First-principles data

Ba2Ti11O24 in P-1, triclinic
functional: HSE06 hybrid DFT
magnetization M: 0.00 μ_B/atom